formula  space group  system  theory  remark  result  experiment
CrAsSe  P2<sub>1</sub>3  -  TASK  -  maximum atom-resolved spin moment 3.430 Bohr magnetons  -
Sn<sub>3</sub>VSSe<sub>7</sub>  Pm  ultrathin sheet, 2-layer slab  HISS  -  maximum atom-resolved spin moment 1.517 Bohr magnetons  -
SrCuNiF6  C2  (100) surface, 5.4 Å film  r²SCAN+rVV10  -  maximum atom-resolved spin moment 1.709 Bohr magnetons  -
VCrTlI<sub>6</sub>  P312  (11-20)-oriented surface, 3.5 Å slab  DFT-LDA  -  maximum atom-resolved spin moment 3.724 Bohr magnetons  -
Sr2CuP2O8  C2/m  (001) surface, 18.8 Å film  HSE06 hybrid DFT  not the ground state  maximum atom-resolved spin moment 0.770 Bohr magnetons  -
post-perovskite CoNaF<sub>3</sub>  -  (110)-oriented surface, 5.7 Å slab  GGA-PBEsol  -  maximum atom-resolved spin moment 2.536 Bohr magnetons; density of states N(E) averaged over approximately E<sub>F</sub> ± 0.2 eV 0.886 states/eV per atom; spin polarization near the Fermi level -100 %  -
CuAgO<sub>2</sub>  P6<sub>3</sub>/mmc  neutral hydrogen in an interstitial position (H<sub>i</sub>), periodic cell with 32 atoms  r²SCAN+rVV10  -  maximum atom-resolved spin moment 0.986 Bohr magnetons  -
inverse trirutile WCr<sub>2</sub>O<sub>6</sub>  P4<sub>2</sub>/mnm  -  HSE06 hybrid DFT  not the ground state  maximum atom-resolved spin moment 2.595 Bohr magnetons  ordered moment = 2.14 μB (for Cr, 4.2 K)
GdTl9Te6  I4/m  -  v2-sregTM  -  maximum atom-resolved spin moment 6.783 Bohr magnetons  -
delafossite CuLaO<sub>2</sub>  -  arsenic incorporated on the copper sublattice (As<sub>Cu</sub>), 1 out of 8  r²SCAN+D4  doubtful: differences from other cells or methods may come from unequal k-meshes, smearings or other settings  maximum atom-resolved spin moment 0.440 Bohr magnetons  -
FeSrO<sub>6</sub>I  P312  (11-20)-oriented surface, 7.8 Å slab  r²SCAN+rVV10  not the ground state  maximum atom-resolved spin moment 2.866 Bohr magnetons  -
tetragonal scheelite BiVO4  I41/a  Ir substituting for V, 1 in 4  r2SCAN meta-GGA  doubtful  maximum atom-resolved spin moment 0.826 Bohr magnetons  -